| Formula | Symmetry | Theory | Result |
|---|---|---|---|
| Zn₂Mg₂TeSe₃ | No. 160 | MACE-MPA-0 (machine-learned potential) | elastic constant C44 15.57 GPa; highest zone-centre vibration of the computed cell 312.5 cm⁻¹; Poisson's ratio (Hill average) 0.320; longitudinal speed of sound in a polycrystal 4.085 km/s; transverse speed of sound in a polycrystal 2.100 km/s; elastic Debye temperature 233.0 K |
| Zn3S2Te | R3 | Stillinger-Weber (force field) | elastic constant C44 29.78 GPa; highest zone-centre vibration of the computed cell 434.6 cm⁻¹ |
| ordered Hf₀.₈Zr₀.₂C | No. 166 | PET-OMat-S (machine-learned potential) | elastic constant C44 175.0 GPa; Poisson's ratio (Hill average) 0.211 |
| YSi₂TaO₈ | No. 82 | SevenNet-0 (machine-learned potential) | elastic constant C44 63.69 GPa; highest zone-centre vibration of the computed cell 839.1 cm⁻¹; Poisson's ratio (Hill average) 0.309; longitudinal speed of sound in a polycrystal 6.994 km/s; transverse speed of sound in a polycrystal 3.678 km/s; elastic Debye temperature 564.3 K |
| Ti3Pt3Ge2Si | I-4m2 | PET-OMat-S+D3(BJ) (machine-learned potential) | elastic constant C44 83.85 GPa |
| ordered GaTe₀.₅S₀.₅ | No. 160 | PET-OMat-S+D3(BJ) (machine-learned potential) | elastic constant C44 7.35 GPa; Poisson's ratio (Hill average) 0.263 |
| AlMn₈NbZr₂ | No. 156 | SevenNet-0 (machine-learned potential) | elastic constant C44 25.52 GPa; highest zone-centre vibration of the computed cell 300.7 cm⁻¹; energy of mixing from Zr3Mn8Al and Nb3Mn8Al in the P3m1 structure 11.61 meV/atom; Poisson's ratio (Hill average) 0.419; longitudinal speed of sound in a polycrystal 5.257 km/s; transverse speed of sound in a polycrystal 1.961 km/s |
| Al2AsSb | P3m1 | DFT (PBE) | elastic constant C44 26.45 GPa |
| Mn₂ThGe₂ | No. 139 | SevenNet-l3i5 (machine-learned potential) | elastic constant C44 44.85 GPa; Poisson's ratio (Hill average) 0.319 |
| Zn₂HgCd₂S₅ | No. 160 | MACE-MPA-0 (machine-learned potential) | elastic constant C44 15.52 GPa; Poisson's ratio (Hill average) 0.347; longitudinal speed of sound in a polycrystal 4.010 km/s; transverse speed of sound in a polycrystal 1.943 km/s; elastic Debye temperature 225.5 K |
| AlSc₂YO₆ | No. 146 | r²SCAN+rVV10 | elastic constant C44 87.31 GPa; highest zone-centre vibration of the computed cell 669.9 cm⁻¹; energy of mixing from YAl3O6 and YSc3O6 in the R3 structure 52.25 meV/atom; Poisson's ratio (Hill average) 0.308; longitudinal speed of sound in a polycrystal 8.314 km/s; transverse speed of sound in a polycrystal 4.383 km/s |
| Li₂HCl | No. 166 | PET-MAD-S 1.6 (machine-learned potential) | elastic constant C44 18.05 GPa |
| Ca2Mg4AsBi3 | P3m1 | PET-OMat-S (machine-learned potential) | elastic constant C44 25.02 GPa; Poisson's ratio (Hill average) 0.254 |
| NbTa₂C₃ | No. 139 | PET-OMAD-S (machine-learned potential) | elastic constant C44 111.0 GPa |
| In₃P₂As | No. 119 | DFT (PBE) | elastic constant C44 37.79 GPa; Poisson's ratio (Hill average) 0.276; Vickers hardness (empirical estimate) 4.369 GPa; longitudinal speed of sound in a polycrystal 4.393 km/s; transverse speed of sound in a polycrystal 2.443 km/s; elastic Debye temperature 268.4 K |
| Sn₂Zn₃MgSi₂O₁₂ | No. 146 | MACE-MPA-0+D3(BJ) (machine-learned potential) | elastic constant C44 21.57 GPa; highest zone-centre vibration of the computed cell 723.2 cm⁻¹; energy of mixing from Zn2SnSiO6 and Mg2SnSiO6 in the R3 structure -2.087 meV/atom; Poisson's ratio (Hill average) 0.361; longitudinal speed of sound in a polycrystal 6.141 km/s; transverse speed of sound in a polycrystal 2.865 km/s |
| Sr₂Cs₅Sb₃ | No. 139 | SevenNet-l3i5 (machine-learned potential) | elastic constant C44 5.13 GPa; Poisson's ratio (Hill average) 0.296; longitudinal speed of sound in a polycrystal 2.198 km/s; transverse speed of sound in a polycrystal 1.182 km/s; elastic Debye temperature 106.3 K |
| VTa₂C₃ | No. 164 | PET-OMat-S (machine-learned potential) | elastic constant C44 216.4 GPa |
| MnBi2Se2Te2 | R-3m | PET-OMat-S+D3(BJ) (machine-learned potential) | elastic constant C44 21.44 GPa; Poisson's ratio (Hill average) 0.283 |
| Ga₂In₃AsSb₄ | No. 160 | PET-OMat-S (machine-learned potential) | elastic constant C44 19.17 GPa |
| ordered Sn₀.₂₅Si₀.₆₂₅Ge₀.₁₂₅ | No. 156 | GFN1-xTB (tight binding) | elastic constant C44 24.23 GPa; highest zone-centre vibration of the computed cell 402.7 cm⁻¹; energy of mixing from SnGe3 and SnSi3 in the P3m1 structure -8.088 meV/atom; Poisson's ratio (Hill average) 0.318; Vickers hardness (empirical estimate) 4.189 GPa; longitudinal speed of sound in a polycrystal 5.246 km/s |
| AlSc₂InO₆ | No. 146 | DFT-LDA | elastic constant C44 93.88 GPa; highest zone-centre vibration of the computed cell 674.5 cm⁻¹; Poisson's ratio (Hill average) 0.299; longitudinal speed of sound in a polycrystal 7.991 km/s; transverse speed of sound in a polycrystal 4.281 km/s; elastic Debye temperature 647.0 K |
| alpha-lithium gallate | No. 166 | MACE-MPA-0 (machine-learned potential) | elastic constant C44 56.85 GPa |
| MoGeSi | No. 107 | PET-OMAD-S (machine-learned potential) | elastic constant C44 142.5 GPa |